Computed values

r²SCAN+rVV10 run on rutile TiO2 with 2 Al_Ti and 1 V_O per 8-f.u. cell, lowest-energy configuration found, (110) film coherently strained to MoO2, space group P1 (remark: not checked against measurements) finished: effective CN of Ti atoms = 5.2, max. Ti displacement from ideal site = 0.49 Å, max. O displacement from ideal site = 0.34 Å
PBE0-D3(BJ)/SMD//B3LYP-D4 run on Si–Si bond scission by aqueous HF2⁻ in SiH2(OH)-Si(SiH3)(GeH3)2 (SiGe cluster model), 3 added explicit waters, c(etchant) = 1 mol/L, along the associative path (remark: this method missed its lab check) finished: Gibbs free energy of association of the separated reactants into the reactant complex at 25 °C = 18.1 kJ/mol, Gibbs free energy of the first transition state (Si-F bond formation and 2 H transfers) relative to the separated reactants at 25 °C = 52.5 kJ/mol, relative free energy ΔG of the adduct IM1 at 25 °C (separated reactants taken as zero) = 35.6 kJ/mol, free energy of the second transition state (Si–Si bond breaking) with respect to the isolated reactants at 25 °C = 41.9 kJ/mol, relative Gibbs energy ΔG of INT2 (bond cleaved, incoming group bound to the central atom, 25 °C, separated reactants as zero) = 26.1 kJ/mol, Gibbs free energy of TS3 (H transfer) relative to the separated reactants at 25 °C = 38.3 kJ/mol
transition-state theory on rev-vdW-DF2//r²SCAN+rVV10 run on clean TiN(100) surface, reaction [C5H7O2]* + Ru(C6H6)(chd) → [C5H7O2]Ru(C6H6)* + chd (Ru(C6H6)(chd) = (benzene)(1,3-cyclohexadiene)ruthenium) at a full inhibitor layer of acetylacetone (enol) (bound by Hacac → C5H7O2* + ½ H2; 3.4 per nm²), less one molecule per cell,, in-plane cell area 1.78 nm², pressure of the gas 10 Pa (remark: not checked against measurements; a higher saddle may lie on the way; a spectator ligand has slipped on or left its metal; from a constrained structure, not a true saddle; its electronic state is in doubt; the separated products may be too high; with estimated vibrations) finished: log10(net TOF / s⁻¹) at 150 °C, without competing reactions = -33.7, log10(net TOF / s⁻¹) at 250 °C, without competing reactions = -27.4, log10(net TOF / s⁻¹) at 350 °C, without competing reactions = -23.2
DFT (r2SCAN) run on In-Ga-Zn oxide (amorphous, 2:2:1 metal atomic ratio), In atom (bonded to 5 O at 1.97 to 2.65 Å), no defects, quench #7 (remark: such values missed their lab check, which had only other elements; a learned potential made the glass) finished: ¹¹⁵In C_Q = -356 MHz, asymmetry parameter η of the electric field gradient tensor = 0.64
ωB97M-V//ωB97X-D3(BJ) run on gaseous MnCpF, name: (cyclopentadienyl)fluoromanganese (remark: a ground state's spin is unsure; the ion may have a lower form) finished: negative-ion energy change on relaxing from the neutral's geometry = 0.19 eV
LAK run on O on N's site in a stack of amorphous Al2O3 between TiN(001) electrodes, 4.2 Å inside the electrode from interface 1, at a site bonded to 6 Ti, 8.6×10¹³ per cm² (remark: one site in one model) finished: Bader charge of the O atom = -1.48 e
r²SCAN+rVV10 run on otherwise H-covered 4H-SiC(000-1), reaction Cl* + H* → HCl(g) (recombinative desorption) at two neighbouring top atoms (C-Cl and C-H), 0.98 nm² cell (remark: not checked against measurements; its electronic state is in doubt) finished: ΔE_rxn (adsorbed products, before desorption) = 3.29 eV, desorption energy of the gas-phase product = 0.17 eV
r²SCAN+rVV10 run on zinc-blende gallium antimonide, C at an interstitial site (C_{i}) (remark: the spin is unsure; a lower state may be missing) finished: number of unpaired electrons in the +1 charge state = 1, number of unpaired electrons in the 0 charge state = 0.0, number of unpaired electrons in the -1 charge state = 1, μ_C in the PAW sphere at defect charge state q = +1 = 0.40 Bohr magnetons, μ_C in the PAW sphere at defect charge state q = -1 = 0.10 Bohr magnetons
ωB97M-V//ωB97X-D3(BJ) run on gaseous BCl3(SMe2), name: trichloro(dimethyl sulfide)boron (remark: not checked against measurements) finished: ionisation energy (vertical) = 10.35 eV, adiabatic ionization potential (cation consists of loosely bound fragments) = 8.90 eV, adiabatic EA (anion relaxes to weakly associated fragments) = 0.80 eV, VDE (fragmented anion, loosely held together) = 4.45 eV
r²SCAN on r²SCAN+rVV10 geometries run on unsupported (011) nanosheet comprising 8 cationic layers of m-ZrO2 (P21/c), 1 HCl adsorbed on each surface per 38 Å² cell (remark: not checked against measurements; sensitive to the arrangement of H) finished: magnitude of the vacuum-level offset between the two faces = 0.00 eV
r²SCAN-D4//ωB97X-D3(BJ) run on IrO2⁻ formation by electron attachment to gas-phase IrO2Cl with loss of a neutral chlorine atom (remark: not checked against measurements) finished: reaction threshold energy from thermochemistry at 0 K = 0.27 eV
PBE0-D3(BJ) on r²SCAN+rVV10 geometries run on amorphous SiOC (9 at.% C, no H, modeled as Si42C10O64), one CO2 molecule, site: one cell's bottleneck, ring: 6 Si, 2 C, 4 O, center to nearest atom of undisturbed glass: 1.61 Å, shortest contact: O–O 2.32 Å (remark: not checked against measurements; the glass is a bond-switching model; for the intact gas, which may also react with the glass) finished: permeation activation energy E_P (maximum along the most favorable pathway through the glass, measured from the free gas) = 3.08 eV, activation energy for diffusion, from the most stable site to the top of the easiest path through the glass = 3.59 eV
harmonic transition-state theory on rev-vdW-DF2 run on surface reaction CH3NCH2* + O* ⟶ CH3NCH* + OH* on the Cu(111) slab (remark: this method missed its lab check on barriers) finished: log10 k_b (s⁻¹ per site, unit coverages) at 300 °C = 4.9
LAK on r²SCAN geometries run on In-Ga-Zn oxide (amorphous, 2:1:3 metal atomic ratio), hydroxyl's O at interstitial H (charge +1) (remark: such values missed their lab check; a learned potential made the glass; some sites include a lasting rearrangement of the glass) finished: mean abs(C_Q) of ¹⁷O over 8 sites = 5.03 MHz, ¹⁷O NMR quadrupolar coupling magnitude abs(C_Q), lowest of 8 sites = 3.10 MHz, 8-site maximum of the magnitude of C_Q = eQV_zz/h for O-17 = 6.53 MHz, 1σ spread in the magnitude of C_Q(¹⁷O) across 8 sites = 1.10 MHz
r²SCAN+rVV10 run on Na2Si2O5 in non-crystalline form, reaction Si-O + H2O → Si-OH + H-O of one molecule with one Si-O bond, at one 1.58 Å bond picked as typical, with the attacked Si bonded to 4 O, and the leaving O to 1 Si and 3 Na at angles of 92°, 108° and 132° to the bond, at the transition state (remark: a learned potential made the glass; other bonds change too; the attacked bond doesn't fully break) finished: attacked-Si Bader charge = 3.23 e, Bader charge on the leaving O atom = -1.52 e, net atomic charge of the molecule's O from Bader analysis = -1.42 e, atoms-in-molecules (AIM) net charge of the transferred hydrogen = 0.61 e
r²SCAN+rVV10 run on a-SiO2 with an OH site density of 4.1 sites/nm², reaction benzaldehyde → C7H6O* (in which the surface's O-Si bond parts), in-plane cell area 1.45 nm² (remark: one patch of a glass that a learned potential made; the slab has a lower form) finished: C–O separation at the saddle point for the bond that forms = 1.92 Å, O–Si separation at the saddle point for the bond that forms = 1.93 Å, d_TS(O–Si) of the bond cleaved in the reaction = 1.83 Å, lower bound on the magnitude of the imaginary vibrational frequency at the transition state = 239 1/cm